Crystal, Space group, Method, Average volume per atom [Å^3/atom]
SnZnAg₂S₄, I4̄2m, r2SCAN+D3(BJ)-ATM, 22.6
rock-salt BaO, Fm-3m, r2SCAN meta-GGA, 21.3